Calculated properties

NiWSi (Amm2), [010], [100] shear strain component = +1.5% by PBEsol => computed VBM–CBM gap 0.0 eV
nickel arsenide sulfide (Immm) by PET-OMat-S (machine-learned potential) => frequency of the lowest Γ-point optical mode (negative values denote imaginary frequencies) -27.37 cm-1
SnMg$_4$SiO$_8$ (F-43m) by rigid-ion Morse (force field) => mean atomic volume 11 Å³ per atom
Ni$_6$BAs$_2$ (P-62m) by LDA => formation energy from the elements -0.3 eV per atom
platinum (Fm-3m) by PBEsol => density of states within about 0.2 eV of the Fermi energy 1.790 states/eV per atom, mean Fermi velocity ⟨v$_F$⟩ 4.367 10⁵ m/s, G$_{VRH}$ 66.02 GPa, VRH Young's modulus 184.1 GPa, elastic constant C$_{11}$ 358.3 GPa, elastic constant C$_{12}$ 255.6 GPa; vs experimental value: shear modulus 61 GPa (fcc), Young's modulus 168 GPa (fcc), C11 346.7 GPa (cubic, single crystal), C12 250.7 GPa (fcc, 298 K)
ScTaBe$_2$Si$_2$ (P-3m1), at a pressure of 4 GPa by MACE-MPA-0 (machine-learned potential) => mean atomic volume 13 Å³ per atom
Fe$_3$Pt (P2/m) by PBEsol => net magnetization 2.2 μB/atom; vs experimental value: Fe3Pt (Cu3Au type, Pm-3m): saturation moment per atom 2.24 μB (0 K, ordered state)
LaAlO3 (I4/mcm) by r2SCAN => orientationally averaged effective hole mass (harmonic average) 1.450 m_0
SnTa$_6$Ge (Pm-3) by PET-OMat-S (machine-learned potential) => G$_{VRH}$ 50.28 GPa, VRH Young's modulus 138.1 GPa, elastic constant C$_{11}$ 258.2 GPa, elastic constant C$_{12}$ 143.4 GPa, elastic constant C$_{44}$ 46.03 GPa
WPI (P-6m2) by PBE+D3(BJ) => ρ 9.685 g cm⁻³, mean nearest-neighbour (NN) spacing 2.616 Å, lattice parameter along the a axis 3.332 Å, cell parameter along the c axis 12.19 Å, avg. NN distance at the I site (3 neighbors) 2.795 Å
A15 AuTi$_3$ by LDA => density of states within about 0.2 eV of the Fermi energy 0.913 states/eV per atom
NbWSi4 (Amm2), -1.2% biaxial strain in the (010) plane by r2SCAN => mean atomic volume 14 Å³ per atom